Simulation summary

gas-phase reaction CH3N(CH3)CH2CHNCH3 → HN(CH3)2 + CH3NCCH2 by rev-vdW-DF2//PBE0-D3(BJ) (remark: not checked against measurements) => reaction enthalpy at 298 K 86.1 kJ/mol
BCl3 + AlH(CH3)2 → BHCl2 + Al(CH3)2Cl (gas-phase ligand exchange) by PBE0-D3(BJ)//ωB97X-D3(BJ) (remark: not checked against measurements) => reaction enthalpy at 298 K -96.7 kJ/mol
abstraction reaction AlH(CH3)2 + NH2 → Al(CH3)2 + NH3 in the gas phase by PBE0-D3(BJ)//ωB97X-D3(BJ) => reaction enthalpy at 298 K -98.6 kJ/mol
the gas-phase reaction TiHF3 → TiF2 + HF by PBE0-D3(BJ) (remark: not checked against measurements) => reaction enthalpy at 298 K 276.0 kJ/mol, reaction entropy at 298 K and 1 bar 154 J/(mol K)